Computed values

Crystal; Space group; Method; Net moment [μB per atom]
Zn3As2O3Cl6; I-43m; r2SCAN+rVV10; 0.00
CuNaAs; P63/mmc; DFT-PBE; 0.00
LaHI2; R3m; r2SCAN+rVV10; 0.00
ordered Ga0.5Al0.5VO4; P2; DFT (r2SCAN); 0.00